Calculated properties

| compound | symmetry | system | theory | result | measured |
|---|---|---|---|---|---|
| ordered AlAs0.5Sb0.5 | P3m1 | - | DFT-PBEsol | lowest zone-center optical phonon frequency (negative if imaginary) 55.05 cm^-1 | - |
| CoPd | P4/mmm | moments aligned ferromagnetically | DFT-PBE | net magnetization 1.1 μB/atom | CoPd (phase not stated): saturation moment per atom = 1.16 μB |
| ScAl | Fd-3m | - | PET-OMat-S (machine-learned potential) | E_form -0.1 eV per atom | - |
| AgLiBeS2 | I-4m2 | - | DFT-PBEsol | hole effective mass (harmonic mean over directions) 0.489 mₑ | - |